Simulation summary

## TaSn₂Se₆, 2D form
r2SCAN meta-GGA results
density of electronic states g(E) within roughly 0.4 eV on either side of the Fermi level: 0.237 states/eV per atom

## (010)-oriented Tl₄SSe surface (C2/m), 8.7 Å slab
r2SCAN meta-GGA results
IP: 4.0 eV

## In₄Ga₂Te₃Se₃ (Cm), 2D form, 2 layers thick
PET-OMat-S+D3(BJ) (machine-learned potential) results
cleavage energy E_cl: 0.3 J m-2

## Nb₅W₂ (I4/mmm)
PET-OMat-S (machine-learned potential) results
cell volume per atom: 18 A^3/atom

## (010)-oriented SrWO₄ surface (P2/c), 5.8 Å slab
PET-OMat-S (machine-learned potential) results
surface energy γ: 0.5 J m-2

## CsNiC₂N₂Br (I4/mmm), Ni_Br⁰, periodic cell with 28 atoms
BEEF-vdW results
remark: doubtful: the moment doesn't fit the electron count, so bands are partly filled on this k-mesh
total spin magnetic moment of the cell: 4.556 μB
largest atomic spin magnetic moment: 1.475 μB

## Nb6Mo5Ge (Immm), (001) surface, 6.8 Å film
DFT (PBEsol) results
work function Φ: 4.9 eV

## FeGeOSe (Pca2₁), 2D form, 2 layers thick
HSE06 hybrid DFT results
remark: not the ground state
net spin moment: 1.0 Bohr magnetons per atom

## RuNi₃Si₈ (Fmmm), Va_Si⁰ (site 1 of 2), 24-atom supercell, referenced to the pure elements
r2SCAN meta-GGA results
defect formation enthalpy ΔH_f: 1.8 eV

## SnAsSe3 (R3m), sheet, 2 layers
r2SCAN meta-GGA results
work function Φ: 5.1 eV

## YMn₂GeSi, (100) thin film, thickness ≈ 8 Å
DFT (PBEsol) results
a: 3.864 Å
b-axis length: 10.44 Å
⟨d_NN⟩: 2.454 Å
thickness t measured between outermost atomic centres: 6.062 Å

## YbZn₁₁ (I4₁/amd), Ga_Zn (site 1 of 3), on 1 of 22 sublattice sites
r2SCAN meta-GGA results
a: 10.47 Å
c lattice constant: 6.726 Å
mean dopant–neighbour distance over the 12 closest atoms: 2.821 Å
relative change in mean atomic volume: 0.635 %

## Mg₅RhAg (P4/mmm), Agᵢ⁰, periodic cell with 28 atoms
optB88-vdW results
density of electronic states g(E) within roughly 0.4 eV on either side of the Fermi level: 0.405 states/eV per atom

## Co₃CuAl₄ (P4/mmm), Cd_Al (13-fold site), on 1 of 16 sublattice sites
AM05 results
density of electronic states g(E) within roughly 0.4 eV on either side of the Fermi level: 0.416 states/eV per atom

## Sn3S3Se2Te (P1)
rVV10 results
density of electronic states g(E) within roughly 0.4 eV on either side of the Fermi level: 0.204 states/eV per atom

## Ca4Al6O13 (I-43m), Rh substituting for Al, 1 in 12
rev-vdW-DF2 results
total spin magnetic moment of the cell: 2.001 μB
largest atomic spin magnetic moment: 1.252 μB

## TiPt₂S₅Se (P3m1)
rVV10 results
C33: 34.86 GPa
C44: 18.71 GPa
Hill-averaged Poisson ratio: 0.242

## Cd₇Se₅Te₂ (I-4m2), Cd_Te⁰, periodic cell with 28 atoms
vdW-DF2 results
remark: doubtful: the moment doesn't fit the electron count, so bands are partly filled on this k-mesh
calculated ε(lowest unoccupied) − ε(highest occupied): 0.000 eV

## CoPtCu₂ (I4/mmm)
MS-B86bl results
density of electronic states g(E) within roughly 0.2 eV on either side of the Fermi level: 0.520 states/eV per atom
average v_F: 4.913 10⁵ m/s
spin polarization near the Fermi level: -41.64 %
largest atomic spin magnetic moment: 2.146 μB

## ScAl2N3 (I-4m2)
optB88-vdW results
calculated largest energy gap near the Fermi level: 2.490 eV
calculated ε(lowest unoccupied) − ε(highest occupied): 2.490 eV

## CuSeO4 (P-1), F substituting for O (site 2 of 4), 1 in 24
r2SCAN meta-GGA results
a: 4.845 Å
b-axis length: 5.192 Å
c lattice constant: 7.397 Å
relative change in mean atomic volume: 1.606 %

## CdZn2Se3, neutral Cd vacancy in a sheet, 36-atom cell, from the pure elements
PET-OMat-S (machine-learned potential) results
defect formation enthalpy ΔH_f: 2.0 eV

## Ti₅Tl₃ (Cmmm)
DFT (PBEsol) results
formation energy from the elements: 0.0 eV per atom

## cubic BaSi₂, Cd_Si, dopant: Cd, 6.25%
DFT (PBEsol) results
calculated ε(lowest unoccupied) − ε(highest occupied): 0.000 eV